DFT results

1. wurtzite-type AlN with calcium substituted on 16.7% and zirconium on 16.7% of the cation sites, ε = +3% (biaxial), (0001) film, Al32Ca8Zr8N48 SQS supercell, collective wurtzite-to-wurtzite inversion via the layered-hexagonal geometry: LDA (remark: not checked against measurements) switching barrier 108.6 meV per formula unit, energy of the reversed state relative to the start, with the dopants left in place -19.4 meV per formula unit, spontaneous polarization (half the charge switched along c) 90.7 μC/cm²
2. wurtzite Al0.75Sc0.25N with Ca on 8.33% of the cation sites and Hf on 8.33% of the cation sites, stress-free, one quasi-random Al28Sc12Hf4Ca4N48 cell, lowest unconstrained path found for polarization reversal in 48 formula units: HSE06 on r2SCAN+rVV10 geometries (remark: not checked against measurements) switching barrier 49.7 meV per formula unit
3. Er-doped polar orthorhombic Hf0.5Zr0.5O2 (Pca2₁) with Er on 6.25% of cation sites and charge-compensating vacancies on 1.56% of O sites, (001) film, 0% biaxial strain, one Hf15Zr15Er2O63 SQS, lowest-barrier unconstrained switching path found, 32 f.u.: r2SCAN (remark: not checked against measurements; the path passes a structure below both polar states) switching barrier 33.2 meV per formula unit
4. Sc-doped polar orthorhombic ZrO2 (Pca2₁) with Sc on 12.5% of cation sites and charge-compensating vacancies on 3.12% of O sites, (111)-oriented film at 0% epitaxial strain, biaxial, one Zr28Sc4O62 special quasirandom structure, uniform switching through the Pbcm phase, oxygen ions passing through the cation planes: r2SCAN+rVV10 (remark: not checked against measurements; the polar phase is strongly distorted) switching barrier 166.5 meV per formula unit, energy of the reversed state relative to the start, with the dopants left in place 12.8 meV per formula unit, spontaneous polarization (half the charge switched along c) 75.1 μC/cm², spontaneous polarization (normal to the film) 43.6 μC/cm²
5. polar orthorhombic (Pca21) HfO2 with In on 6.25% of the cation sites and compensating vacancies on 1.56% of the O sites, (111) film at +2% biaxial strain, one quasi-random Hf30In2O63 cell, lowest unconstrained path found for polarization reversal in 32 formula units: LDA (remark: not checked against measurements) switching barrier 28.3 meV per formula unit
6. Ca-doped polar orthorhombic HfO2 (Pca2₁) with Ca on 6.25% of cation sites and charge-compensating vacancies on 3.12% of O sites, (111)-oriented film at +2% epitaxial strain, biaxial, one Hf30Ca2O62 special quasirandom structure, uniform switching through the Pbcm phase, oxygen ions passing through the cation planes: r2SCAN (remark: not checked against measurements) switching barrier 167.8 meV per formula unit, energy of the reversed state relative to the start, with the dopants left in place -1.7 meV per formula unit, spontaneous polarization (half the charge switched along c) 69.1 μC/cm²
7. wurtzite-type AlN with magnesium substituted on 16.7% and silicon on 16.7% of the cation sites, (0001) film, -1% biaxial strain, one Al32Mg8Si8N48 SQS, lowest-barrier unconstrained switching path found, 48 f.u.: r2SCAN+rVV10 (remark: not checked against measurements) switching barrier 88.7 meV per formula unit